Simulation summary

r2SCAN+rVV10//rev-vdW-DF2 gives Ni(cyclo[CCHCHCHCH]) adsorbed on Ni-terminated δ-Ni2Si(100) (axes b < a < c) (remark: the same calculation in rev-vdW-DF2 missed its lab check) a formation energy (against Ni(s), CH4(g) and H2(g)) of 5.72 eV.
r2SCAN+rVV10 predicts that the band of the rock of CH3 bonded to N (the 2nd highest in wavenumber of 3 such; 2 modes per cell) at the reacting site before the step O-Hf(C5H5)(NMe2)2* → O-HfH(C5H5)(NMe2)* + MeN=CH2 (earlier: HfCp(NMe2)3 binds at O-H and loses NMe2 as HNMe2) on Q³ α-cristobalite SiO2(101) surface (4.9 SiOH nm⁻²) (1.6 nm² surface cell) (remark: not checked against measurements) has an infrared intensity (per cell, field normal to the surface) of 21 km/mol.
transition-state theory on rev-vdW-DF2//r2SCAN+rVV10 (no better than guessing on published processes) predicts that the initial uptake of (1-ethyl-1,4-cyclohexadiene)(ethylbenzene)ruthenium after the inhibitor aniline (100 Pa; a layer with a one-molecule gap in each cell wherever it stays) on bare TiN(100) vs. amorphous SiO2 (4.1 OH nm⁻²) (precursor partial pressure 10 Pa) (remark: this method missed its lab check on sticking probabilities; first steps on ideal surfaces, not a film's selectivity; one patch of a glass that a learned potential made; the limits are for a further step that takes 1 s or no time; the reference surface relaxed to a lower form; the slab has a lower form; this approach missed its lab check on selectivity; uptake on SiO2 is rough; uptake on TiN(100) is rough) has a lower limit of log10 of the uptake rate on TiN(100) over that on SiO2 (150 °C) of -27.7, a lower limit of log10 of the uptake rate on TiN(100) over that on SiO2 (250 °C) of -22.4, a lower limit of log10 of the uptake rate on TiN(100) over that on SiO2 (350 °C) of -18.6, a upper limit of log10 of the uptake rate on TiN(100) over that on SiO2 (150 °C) of -21.6, a upper limit of log10 of the uptake rate on TiN(100) over that on SiO2 (250 °C) of -14.6 and a upper limit of log10 of the uptake rate on TiN(100) over that on SiO2 (350 °C) of -11.4.
transition-state theory on rev-vdW-DF2//r2SCAN+rVV10 gives the reaction C5H7O2* + H* → Hacac at a full inhibitor layer of acetylacetone (enol) (bound by Hacac + OH* → C5H7O2* + H2O; 3.0 per nm²) on hydroxylated m-ZrO2(-111) with 4.5 bridging OH/nm² (surface cell area 1.33 nm²) (remark: r2SCAN+rVV10 missed its lab check on layers' densities and losses; a higher saddle may lie on the way; from a constrained structure, not a true saddle; with estimated vibrations) a Arrhenius activation energy of the forward reaction (250 °C) of 2.52 eV and a log10 of the rate constant of the forward reaction in s⁻¹ (250 °C) of -10.8.